DFT (PBEsol) gives Co4 Hf1 Si4 Ta1 (space group Cmmm) a formation energy from the elements of -0.70 eV/atom.
DFT (PBEsol) gives Ge2 Mg1 Sr1 Zn2 (space group P-3m1) a formation energy from the elements of -0.35 eV/atom.